DFT results

Within GGA-PBEsol, the B1 neptunium monotelluride(110) surface (10.8 Å film) is found to have a calculated bandgap of 0.00 eV.
Within GGA-PBEsol, Ti-site Mn (12-fold site) in Ti<sub>5</sub>Te<sub>4</sub> (titanium telluride) (I4/m, No. 87) (20% Mn) is found to have a lattice parameter a of 9.847 Å, a c-axis lattice parameter of 3.758 Å, a mean distance between the dopant and its 12 nearest neighbours of 2.807 Å and a volumetric strain based on volume per atom of -1.964 %.
Within SOGGA, a neutral Ca vacancy defect in CaPdPtGe<sub>2</sub> (calcium palladium platinum germanide) (I-4m2, No. 119) (25-atom cell, from the pure elements) (remark: doubtful: it includes the strain energy of another functional's geometry) is found to have a formation energy of 3.52 eV.
Within HSE06 hybrid DFT, Zr-site Ta in ZrTiIr<sub>2</sub>Co<sub>2</sub>Zn<sub>2</sub> (P-4m2, No. 115) (1 in 4) is found to have a density of states within about 0.4 eV of the Fermi energy of 0.312 states/eV per atom.